Relaxed structures from a DFT study of interstitial F at the coincidence interface of NiAl(110) with two sheets of graphene

They can include metastable forms and reference structures, such as a clean host or a free molecule. Learned potentials proposed many of the starting structures, and made any amorphous part.

A slab (Al54C80FNi54), relaxed in r2SCAN+rVV10 with the first 58 atoms held:
189
Lattice="8.5725 0 0 0 12.1234 0 0 0 30.2" pbc="T T F"
C 2.044 1.199 9.864
C 3.47 1.199 9.864
C 6.331 1.199 9.865
C 7.757 1.199 9.866
C 1.327 2.412 9.865
C 4.187 2.412 9.863
C 5.614 2.412 9.862
C 8.474 2.412 9.865
C 2.045 3.624 9.863
C 3.47 3.624 9.86
C 6.331 3.624 9.861
C 7.756 3.624 9.864
C 1.327 4.836 9.861
C 4.188 4.836 9.86
C 5.614 4.836 9.861
C 8.475 4.836 9.862
C 2.044 6.049 9.86
C 3.47 6.049 9.861
C 6.331 6.049 9.863
C 7.757 6.049 9.862
C 1.327 7.261 9.861
C 4.188 7.262 9.86
C 5.614 7.262 9.861
C 8.475 7.261 9.862
C 2.045 8.473 9.863
C 3.47 8.473 9.86
C 6.331 8.473 9.861
C 7.756 8.473 9.864
C 1.327 9.686 9.865
C 4.187 9.686 9.863
C 5.614 9.685 9.862
C 8.474 9.686 9.865
C 2.044 10.899 9.864
C 3.47 10.899 9.864
C 6.331 10.898 9.865
C 7.757 10.898 9.866
C 1.327 12.11 9.864
C 4.188 12.11 9.863
C 5.613 12.11 9.865
C 8.475 12.11 9.866
Al 0.838 2.009 13.417
Al 3.696 2.007 13.418
Al 6.553 2.006 13.42
Al 0.839 6.049 13.422
Al 3.695 6.049 13.416
Al 6.554 6.049 13.416
Al 0.838 10.088 13.417
Al 3.696 10.09 13.418
Al 6.553 10.091 13.42
Ni 2.267 4.027 13.597
Ni 5.124 4.03 13.598
Ni 7.98 4.028 13.596
Ni 2.267 8.07 13.597
Ni 5.124 8.068 13.598
Ni 7.98 8.07 13.596
Ni 2.263 12.11 13.598
Ni 5.123 12.11 13.597
Ni 7.985 12.11 13.596
C 0.632 1.204 6.493
C 3.493 1.205 6.493
C 4.918 1.204 6.493
C 7.78 1.205 6.493
C 1.35 2.417 6.492
C 2.775 2.417 6.492
C 5.636 2.417 6.492
C 7.061 2.417 6.492
C 0.632 3.629 6.491
C 3.493 3.629 6.491
C 4.918 3.629 6.491
C 7.78 3.629 6.492
C 1.35 4.842 6.491
C 2.775 4.841 6.491
C 5.636 4.842 6.491
C 7.061 4.841 6.491
C 0.632 6.054 6.491
C 3.493 6.054 6.491
C 4.918 6.054 6.491
C 7.78 6.054 6.491
C 1.35 7.266 6.491
C 2.775 7.266 6.491
C 5.636 7.266 6.491
C 7.061 7.266 6.491
C 0.632 8.478 6.492
C 3.493 8.479 6.491
C 4.918 8.478 6.491
C 7.78 8.479 6.492
C 1.35 9.691 6.492
C 2.775 9.691 6.492
C 5.636 9.691 6.492
C 7.061 9.691 6.492
C 0.632 10.903 6.493
C 3.493 10.903 6.493
C 4.918 10.903 6.493
C 7.78 10.903 6.493
C 1.35 12.116 6.493
C 2.775 12.115 6.493
C 5.636 12.116 6.493
C 7.061 12.115 6.493
Ni 2.266 2.008 15.53
Ni 5.122 2.008 15.528
Ni 7.983 2.008 15.528
Al 0.838 4.031 15.509
Al 3.694 4.03 15.51
Al 6.553 4.029 15.509
Ni 5.125 6.049 15.536
Ni 7.979 6.049 15.536
Ni 2.267 6.052 15.534
Al 0.836 8.07 15.517
Al 3.697 8.07 15.518
Al 6.553 8.07 15.517
Ni 2.266 10.087 15.534
Ni 5.125 10.09 15.537
Ni 7.981 10.09 15.536
Al 0.838 12.109 15.511
Al 3.694 12.109 15.509
Al 6.553 12.11 15.508
Al 0.842 2.009 17.538
Al 3.691 2.009 17.538
Al 6.553 2.009 17.535
Ni 2.266 4.034 17.52
Ni 5.124 4.024 17.52
Ni 7.982 4.024 17.52
Al 6.552 6.049 17.548
Al 0.834 6.053 17.546
Al 3.699 6.052 17.546
Ni 2.266 8.07 17.536
Ni 5.13 8.07 17.544
Ni 7.975 8.07 17.544
Al 0.834 10.088 17.547
Al 3.698 10.088 17.547
Al 6.553 10.091 17.548
Ni 2.266 12.106 17.52
Ni 5.124 12.116 17.519
Ni 7.981 12.116 17.52
Al 0.841 4.032 19.546
Al 3.692 4.032 19.546
Al 6.552 4.027 19.548
Al 0.84 12.11 19.546
Al 3.692 12.11 19.546
Al 6.553 12.115 19.548
Ni 2.266 2.01 19.572
Ni 5.119 2.01 19.557
Ni 7.986 2.01 19.557
Ni 2.266 6.06 19.565
Ni 5.132 6.05 19.581
Ni 7.973 6.05 19.581
Al 0.822 8.071 19.574
Al 3.71 8.071 19.574
Al 6.553 8.071 19.591
Ni 2.266 10.082 19.564
Ni 5.133 10.092 19.582
Ni 7.972 10.092 19.582
Ni 5.119 4.024 21.548
Ni 7.987 4.025 21.548
Ni 5.118 12.118 21.548
Ni 7.987 12.118 21.549
Al 0.836 2.01 21.577
Al 3.696 2.01 21.577
Al 6.553 2.01 21.57
Ni 2.266 4.028 21.563
Al 6.552 6.042 21.605
Al 0.843 6.051 21.569
Al 3.69 6.051 21.569
Ni 2.266 8.071 21.56
Al 0.843 10.092 21.569
Al 3.689 10.092 21.569
Al 6.553 10.101 21.608
Ni 2.266 12.115 21.563
Ni 5.15 8.072 21.652
Ni 7.955 8.072 21.653
Ni 2.266 2.01 23.486
Ni 5.131 2.01 23.482
Ni 7.974 2.01 23.482
Ni 2.267 6.036 23.485
Ni 5.081 6.038 23.473
Ni 8.023 6.037 23.473
Ni 2.266 10.106 23.485
Ni 5.078 10.106 23.473
Ni 8.027 10.106 23.473
Al 0.837 0.001 23.689
Al 3.695 0.001 23.689
Al 0.837 4.019 23.689
Al 3.696 4.019 23.689
Al 6.552 4.036 23.674
Al 0.871 8.07 23.689
Al 3.662 8.071 23.689
Al 6.553 12.107 23.674
Al 6.552 8.069 23.943
F 6.553 8.084 25.623

A slab (Al54C80FNi54), relaxed in r2SCAN+rVV10 with the first 58 atoms held:
189
Lattice="8.5725 0 0 0 12.1234 0 0 0 30.2" pbc="T T F"
C 2.044 1.199 9.864
C 3.47 1.199 9.864
C 6.331 1.199 9.865
C 7.757 1.199 9.866
C 1.327 2.412 9.865
C 4.187 2.412 9.863
C 5.614 2.412 9.862
C 8.474 2.412 9.865
C 2.045 3.624 9.863
C 3.47 3.624 9.86
C 6.331 3.624 9.861
C 7.756 3.624 9.864
C 1.327 4.836 9.861
C 4.188 4.836 9.86
C 5.614 4.836 9.861
C 8.475 4.836 9.862
C 2.044 6.049 9.86
C 3.47 6.049 9.861
C 6.331 6.049 9.863
C 7.757 6.049 9.862
C 1.327 7.261 9.861
C 4.188 7.262 9.86
C 5.614 7.262 9.861
C 8.475 7.261 9.862
C 2.045 8.473 9.863
C 3.47 8.473 9.86
C 6.331 8.473 9.861
C 7.756 8.473 9.864
C 1.327 9.686 9.865
C 4.187 9.686 9.863
C 5.614 9.685 9.862
C 8.474 9.686 9.865
C 2.044 10.899 9.864
C 3.47 10.899 9.864
C 6.331 10.898 9.865
C 7.757 10.898 9.866
C 1.327 12.11 9.864
C 4.188 12.11 9.863
C 5.613 12.11 9.865
C 8.475 12.11 9.866
Al 0.838 2.009 13.417
Al 3.696 2.007 13.418
Al 6.553 2.006 13.42
Al 0.839 6.049 13.422
Al 3.695 6.049 13.416
Al 6.554 6.049 13.416
Al 0.838 10.088 13.417
Al 3.696 10.09 13.418
Al 6.553 10.091 13.42
Ni 2.267 4.027 13.597
Ni 5.124 4.03 13.598
Ni 7.98 4.028 13.596
Ni 2.267 8.07 13.597
Ni 5.124 8.068 13.598
Ni 7.98 8.07 13.596
Ni 2.263 12.11 13.598
Ni 5.123 12.11 13.597
Ni 7.985 12.11 13.596
F 3.524 6.07 4.524
C 3.526 6.069 6.048
C 2.797 4.84 6.384
C 1.389 4.853 6.442
C 5.673 4.862 6.438
C 0.664 6.069 6.43
C 4.972 6.069 6.37
C 1.388 7.285 6.442
C 2.797 7.298 6.384
C 5.673 7.276 6.439
C 5.662 0.008 6.546
C 7.091 0.007 6.546
C 3.523 1.22 6.55
C 4.946 1.219 6.539
C 7.808 1.219 6.544
C 1.381 2.432 6.534
C 2.804 2.433 6.531
C 5.664 2.439 6.51
C 7.092 2.434 6.525
C 0.665 3.643 6.509
C 3.518 3.649 6.465
C 4.952 3.644 6.458
C 7.812 3.644 6.51
C 7.097 4.857 6.478
C 7.821 6.069 6.46
C 7.097 7.282 6.479
C 0.665 8.495 6.509
C 3.518 8.489 6.466
C 4.952 8.495 6.459
C 7.812 8.494 6.511
C 1.381 9.706 6.534
C 2.804 9.705 6.532
C 5.664 9.699 6.511
C 7.092 9.704 6.525
C 3.523 10.919 6.55
C 4.946 10.919 6.54
C 7.808 10.919 6.544
C 1.378 0.007 6.558
C 2.805 0.008 6.559
C 0.66 1.219 6.55
C 0.66 10.92 6.551
Ni 2.266 2.008 15.534
Ni 5.124 2.007 15.534
Ni 7.982 2.008 15.534
Al 0.837 4.028 15.511
Al 3.695 4.028 15.511
Al 6.553 4.028 15.511
Ni 2.267 6.049 15.534
Ni 5.124 6.049 15.534
Ni 7.981 6.049 15.534
Al 0.837 8.069 15.511
Al 3.695 8.069 15.511
Al 6.553 8.069 15.511
Ni 2.266 10.09 15.534
Ni 5.124 10.09 15.534
Ni 7.982 10.09 15.534
Al 0.837 12.11 15.512
Al 3.695 12.11 15.511
Al 6.553 12.11 15.51
Al 0.837 2.008 17.545
Al 3.695 2.007 17.544
Al 6.553 2.007 17.544
Ni 2.266 4.028 17.525
Ni 5.124 4.028 17.525
Ni 7.981 4.028 17.525
Al 0.837 6.049 17.544
Al 3.695 6.049 17.545
Al 6.552 6.049 17.545
Ni 2.266 8.069 17.525
Ni 5.124 8.069 17.525
Ni 7.981 8.069 17.525
Al 0.837 10.09 17.545
Al 3.695 10.09 17.545
Al 6.553 10.09 17.544
Ni 2.266 12.11 17.526
Ni 5.124 12.11 17.525
Ni 7.981 12.11 17.525
Ni 2.266 2.007 19.573
Ni 5.124 2.007 19.573
Ni 7.981 2.007 19.573
Al 0.837 4.028 19.555
Al 3.695 4.028 19.555
Al 6.553 4.028 19.555
Ni 2.266 6.049 19.572
Ni 5.124 6.049 19.573
Ni 7.981 6.049 19.572
Al 0.837 8.069 19.555
Al 3.695 8.069 19.555
Al 6.553 8.069 19.555
Ni 2.266 10.09 19.573
Ni 5.124 10.09 19.573
Ni 7.981 10.09 19.573
Al 0.837 12.11 19.555
Al 3.695 12.11 19.555
Al 6.552 12.11 19.555
Al 0.837 2.007 21.585
Al 3.695 2.007 21.585
Al 6.553 2.007 21.585
Ni 2.266 4.028 21.568
Ni 5.124 4.028 21.568
Ni 7.981 4.028 21.568
Al 0.837 6.049 21.585
Al 3.695 6.049 21.585
Al 6.553 6.049 21.585
Ni 2.266 8.069 21.568
Ni 5.124 8.069 21.568
Ni 7.981 8.069 21.568
Al 0.837 10.09 21.586
Al 3.695 10.09 21.586
Al 6.553 10.09 21.586
Ni 2.266 12.11 21.568
Ni 5.124 12.11 21.568
Ni 7.981 12.11 21.568
Ni 2.266 2.007 23.496
Ni 5.124 2.007 23.496
Ni 7.981 2.007 23.496
Ni 2.266 6.049 23.496
Ni 5.124 6.049 23.496
Ni 7.981 6.049 23.496
Ni 2.266 10.09 23.496
Ni 5.124 10.09 23.496
Ni 7.981 10.09 23.496
Al 0.837 4.028 23.69
Al 3.695 4.028 23.69
Al 6.553 4.028 23.69
Al 0.837 8.069 23.69
Al 3.695 8.069 23.69
Al 6.553 8.069 23.69
Al 0.837 12.11 23.69
Al 3.695 12.11 23.69
Al 6.553 12.11 23.69

A slab (Al54C80FNi54), relaxed in r2SCAN+rVV10 with the first 58 atoms held:
189
Lattice="8.5725 0 0 0 12.1234 0 0 0 30.2" pbc="T T F"
C 2.044 1.199 9.864
C 3.47 1.199 9.864
C 6.331 1.199 9.865
C 7.757 1.199 9.866
C 1.327 2.412 9.865
C 4.187 2.412 9.863
C 5.614 2.412 9.862
C 8.474 2.412 9.865
C 2.045 3.624 9.863
C 3.47 3.624 9.86
C 6.331 3.624 9.861
C 7.756 3.624 9.864
C 1.327 4.836 9.861
C 4.188 4.836 9.86
C 5.614 4.836 9.861
C 8.475 4.836 9.862
C 2.044 6.049 9.86
C 3.47 6.049 9.861
C 6.331 6.049 9.863
C 7.757 6.049 9.862
C 1.327 7.261 9.861
C 4.188 7.262 9.86
C 5.614 7.262 9.861
C 8.475 7.261 9.862
C 2.045 8.473 9.863
C 3.47 8.473 9.86
C 6.331 8.473 9.861
C 7.756 8.473 9.864
C 1.327 9.686 9.865
C 4.187 9.686 9.863
C 5.614 9.685 9.862
C 8.474 9.686 9.865
C 2.044 10.899 9.864
C 3.47 10.899 9.864
C 6.331 10.898 9.865
C 7.757 10.898 9.866
C 1.327 12.11 9.864
C 4.188 12.11 9.863
C 5.613 12.11 9.865
C 8.475 12.11 9.866
Al 0.838 2.009 13.417
Al 3.696 2.007 13.418
Al 6.553 2.006 13.42
Al 0.839 6.049 13.422
Al 3.695 6.049 13.416
Al 6.554 6.049 13.416
Al 0.838 10.088 13.417
Al 3.696 10.09 13.418
Al 6.553 10.091 13.42
Ni 2.267 4.027 13.597
Ni 5.124 4.03 13.598
Ni 7.98 4.028 13.596
Ni 2.267 8.07 13.597
Ni 5.124 8.068 13.598
Ni 7.98 8.07 13.596
Ni 2.263 12.11 13.598
Ni 5.123 12.11 13.597
Ni 7.985 12.11 13.596
C 0.655 1.12 6.492
C 3.516 1.12 6.492
C 4.941 1.12 6.492
C 7.803 1.12 6.492
C 1.373 2.332 6.492
C 2.798 2.332 6.492
C 5.659 2.332 6.492
C 7.084 2.332 6.492
C 0.655 3.544 6.491
C 3.516 3.545 6.491
C 4.941 3.544 6.491
C 7.803 3.545 6.491
C 1.373 4.757 6.49
C 2.798 4.757 6.49
C 5.659 4.757 6.49
C 7.084 4.757 6.49
C 0.655 5.969 6.49
C 3.516 5.969 6.49
C 4.941 5.969 6.49
C 7.803 5.969 6.49
C 1.373 7.182 6.49
C 2.798 7.181 6.49
C 5.659 7.182 6.49
C 7.084 7.181 6.49
C 0.655 8.394 6.491
C 3.516 8.394 6.491
C 4.941 8.394 6.491
C 7.803 8.394 6.491
C 1.373 9.606 6.492
C 2.798 9.606 6.491
C 5.659 9.606 6.492
C 7.084 9.606 6.492
C 0.655 10.818 6.492
C 3.516 10.819 6.492
C 4.941 10.818 6.492
C 7.802 10.819 6.492
C 1.373 12.031 6.492
C 2.798 12.031 6.492
C 5.659 12.031 6.492
C 7.084 12.031 6.492
Ni 2.266 2.008 15.53
Ni 5.122 2.007 15.528
Ni 7.983 2.008 15.528
Al 0.838 4.03 15.509
Al 3.694 4.03 15.51
Al 6.553 4.029 15.509
Ni 5.125 6.049 15.536
Ni 7.979 6.049 15.536
Ni 2.267 6.051 15.534
Al 0.836 8.069 15.517
Al 3.696 8.069 15.518
Al 6.553 8.069 15.517
Ni 2.266 10.087 15.534
Ni 5.125 10.09 15.537
Ni 7.981 10.089 15.536
Al 0.838 12.108 15.511
Al 3.694 12.108 15.509
Al 6.553 12.11 15.508
Al 0.842 2.008 17.538
Al 3.691 2.008 17.538
Al 6.553 2.008 17.535
Ni 2.266 4.033 17.52
Ni 5.124 4.023 17.52
Ni 7.981 4.024 17.52
Al 6.552 6.048 17.548
Al 0.834 6.052 17.546
Al 3.699 6.051 17.546
Ni 2.266 8.069 17.536
Ni 5.13 8.07 17.544
Ni 7.975 8.069 17.543
Al 0.834 10.087 17.547
Al 3.698 10.087 17.547
Al 6.553 10.091 17.548
Ni 2.266 12.106 17.52
Ni 5.124 12.115 17.519
Ni 7.981 12.115 17.52
Al 0.841 4.031 19.546
Al 3.692 4.031 19.546
Al 6.552 4.025 19.548
Al 0.84 12.108 19.546
Al 3.692 12.108 19.546
Al 6.553 12.114 19.548
Ni 2.266 2.008 19.572
Ni 5.119 2.007 19.557
Ni 7.986 2.008 19.557
Ni 5.133 6.048 19.581
Ni 7.972 6.048 19.581
Ni 2.266 6.059 19.564
Al 0.822 8.069 19.574
Al 3.71 8.069 19.574
Al 6.553 8.069 19.591
Ni 2.266 10.08 19.564
Ni 5.133 10.091 19.581
Ni 7.972 10.09 19.581
Ni 5.118 4.023 21.548
Ni 7.987 4.023 21.548
Ni 5.118 12.116 21.548
Ni 7.987 12.116 21.549
Al 0.836 2.008 21.577
Al 3.696 2.008 21.577
Al 6.553 2.008 21.57
Ni 2.266 4.026 21.563
Al 0.843 6.049 21.569
Al 3.69 6.049 21.569
Al 6.552 6.04 21.606
Ni 2.266 8.069 21.56
Al 0.843 10.09 21.569
Al 3.69 10.09 21.569
Al 6.553 10.099 21.606
Ni 2.266 12.113 21.563
Ni 5.15 8.07 21.652
Ni 7.955 8.069 21.652
Ni 2.266 2.008 23.486
Ni 5.131 2.008 23.482
Ni 7.974 2.008 23.482
Ni 2.267 6.035 23.485
Ni 5.08 6.036 23.473
Ni 8.024 6.035 23.473
Ni 2.266 10.104 23.485
Ni 5.08 10.104 23.472
Ni 8.025 10.104 23.472
Al 0.837 4.017 23.689
Al 3.696 4.017 23.689
Al 6.552 4.034 23.674
Al 0.87 8.069 23.689
Al 3.662 8.07 23.689
Al 0.837 12.122 23.689
Al 3.695 12.122 23.689
Al 6.553 12.105 23.674
Al 6.552 8.07 23.944
F 6.553 8.072 25.624

A slab (Al54C80FNi54), relaxed in r2SCAN+rVV10 with the first 58 atoms held:
189
Lattice="8.5725 0 0 0 12.1234 0 0 0 30.2" pbc="T T F"
C 2.044 1.199 9.864
C 3.47 1.199 9.864
C 6.331 1.199 9.865
C 7.757 1.199 9.866
C 1.327 2.412 9.865
C 4.187 2.412 9.863
C 5.614 2.412 9.862
C 8.474 2.412 9.865
C 2.045 3.624 9.863
C 3.47 3.624 9.86
C 6.331 3.624 9.861
C 7.756 3.624 9.864
C 1.327 4.836 9.861
C 4.188 4.836 9.86
C 5.614 4.836 9.861
C 8.475 4.836 9.862
C 2.044 6.049 9.86
C 3.47 6.049 9.861
C 6.331 6.049 9.863
C 7.757 6.049 9.862
C 1.327 7.261 9.861
C 4.188 7.262 9.86
C 5.614 7.262 9.861
C 8.475 7.261 9.862
C 2.045 8.473 9.863
C 3.47 8.473 9.86
C 6.331 8.473 9.861
C 7.756 8.473 9.864
C 1.327 9.686 9.865
C 4.187 9.686 9.863
C 5.614 9.685 9.862
C 8.474 9.686 9.865
C 2.044 10.899 9.864
C 3.47 10.899 9.864
C 6.331 10.898 9.865
C 7.757 10.898 9.866
C 1.327 12.11 9.864
C 4.188 12.11 9.863
C 5.613 12.11 9.865
C 8.475 12.11 9.866
Al 0.838 2.009 13.417
Al 3.696 2.007 13.418
Al 6.553 2.006 13.42
Al 0.839 6.049 13.422
Al 3.695 6.049 13.416
Al 6.554 6.049 13.416
Al 0.838 10.088 13.417
Al 3.696 10.09 13.418
Al 6.553 10.091 13.42
Ni 2.267 4.027 13.597
Ni 5.124 4.03 13.598
Ni 7.98 4.028 13.596
Ni 2.267 8.07 13.597
Ni 5.124 8.068 13.598
Ni 7.98 8.07 13.596
Ni 2.263 12.11 13.598
Ni 5.123 12.11 13.597
Ni 7.985 12.11 13.596
C 0.66 1.174 6.492
C 3.522 1.174 6.492
C 4.947 1.174 6.492
C 7.808 1.174 6.492
C 1.379 2.386 6.492
C 2.804 2.386 6.491
C 5.665 2.386 6.492
C 7.09 2.386 6.492
C 0.66 3.598 6.491
C 3.522 3.599 6.491
C 4.947 3.598 6.491
C 7.808 3.599 6.491
C 1.379 4.811 6.49
C 2.804 4.811 6.49
C 5.665 4.811 6.49
C 7.09 4.811 6.49
C 0.66 6.023 6.49
C 3.522 6.023 6.49
C 4.947 6.023 6.49
C 7.808 6.023 6.49
C 1.379 7.236 6.49
C 2.804 7.235 6.49
C 5.665 7.236 6.49
C 7.09 7.235 6.49
C 0.66 8.448 6.491
C 3.522 8.448 6.49
C 4.947 8.448 6.49
C 7.808 8.448 6.491
C 1.379 9.66 6.491
C 2.804 9.66 6.491
C 5.665 9.66 6.491
C 7.09 9.66 6.492
C 0.66 10.872 6.492
C 3.522 10.873 6.492
C 4.947 10.872 6.492
C 7.808 10.873 6.492
C 1.379 12.085 6.492
C 2.804 12.085 6.492
C 5.665 12.085 6.492
C 7.09 12.085 6.492
Ni 2.265 2.009 15.527
Ni 5.124 2.009 15.527
Ni 7.983 2.009 15.527
Al 0.837 4.032 15.508
Al 3.695 4.031 15.509
Al 6.553 4.03 15.509
Ni 2.268 6.051 15.536
Ni 5.124 6.051 15.535
Ni 7.979 6.051 15.536
Al 0.837 8.07 15.518
Al 3.695 8.07 15.518
Al 6.552 8.071 15.518
Ni 2.267 10.09 15.536
Ni 5.124 10.09 15.536
Ni 7.981 10.09 15.536
Al 0.837 12.109 15.51
Al 3.694 12.11 15.509
Al 6.553 12.11 15.508
Al 0.838 2.01 17.535
Al 3.692 2.01 17.535
Al 6.555 2.01 17.535
Ni 2.266 4.031 17.518
Ni 5.124 4.027 17.519
Ni 7.982 4.031 17.519
Al 0.838 6.055 17.546
Al 3.696 6.053 17.549
Al 6.552 6.053 17.549
Ni 2.27 8.072 17.542
Ni 5.124 8.072 17.542
Ni 7.978 8.072 17.542
Al 0.837 10.089 17.547
Al 3.696 10.091 17.549
Al 6.552 10.091 17.549
Ni 2.266 12.113 17.519
Ni 5.124 12.117 17.518
Ni 7.981 12.113 17.519
Al 0.838 4.035 19.544
Al 3.692 4.032 19.545
Al 6.555 4.032 19.545
Al 0.837 12.112 19.544
Al 3.693 12.115 19.545
Al 6.555 12.115 19.545
Ni 2.263 2.012 19.559
Ni 5.124 2.012 19.555
Ni 7.984 2.012 19.559
Ni 2.265 6.058 19.578
Ni 5.124 6.053 19.578
Ni 7.983 6.059 19.579
Al 0.837 8.074 19.572
Al 3.704 8.074 19.586
Al 6.543 8.074 19.586
Ni 2.265 10.089 19.579
Ni 5.124 10.095 19.578
Ni 7.983 10.089 19.578
Ni 5.124 0.009 21.539
Ni 5.124 4.017 21.539
Al 0.837 2.013 21.568
Al 3.691 2.013 21.57
Al 6.557 2.013 21.57
Ni 2.26 4.034 21.556
Ni 7.987 4.034 21.556
Al 0.838 6.055 21.591
Al 3.691 6.052 21.58
Al 6.557 6.052 21.58
Ni 2.263 8.075 21.597
Ni 7.985 8.075 21.598
Al 0.837 10.094 21.591
Al 3.691 10.097 21.58
Al 6.557 10.097 21.58
Ni 2.26 12.116 21.556
Ni 7.988 12.116 21.555
Ni 5.124 8.075 21.684
Ni 5.123 5.953 23.438
Ni 5.124 10.197 23.438
Ni 2.253 2.013 23.481
Ni 5.124 2.013 23.474
Ni 7.995 2.013 23.481
Ni 2.278 6.063 23.499
Ni 7.971 6.063 23.499
Ni 2.277 10.087 23.499
Ni 7.971 10.087 23.499
Al 3.682 0.016 23.681
Al 6.566 0.016 23.681
Al 0.838 4.041 23.688
Al 3.681 4.011 23.681
Al 6.566 4.011 23.681
Al 0.838 8.075 23.731
Al 0.837 12.109 23.688
Al 3.716 8.075 23.804
Al 6.533 8.074 23.805
F 5.127 8.077 25.095
